{"formula": "AlN", "sg": "P63mc", "case": "I1 stacking fault on (0001)", "xc": "LDA on r2SCAN geometries", "electron potential-energy step across the fault, towards the cation face [eV]": -0.282}